Crystal	Space group	Case	Functional	Result
HgZn3S3Se (11-20)	R3m, rhombohedral	d_slab = 5.9 Å	HISS	computed band gap Eg 3.15 eV
ScNiGa5	P4/mmm	neutral Ga-on-Ni antisite, 28-atom cell	r²SCAN	mean density of states in a window of roughly ±0.4 eV centred on EF 0.338 states/eV per atom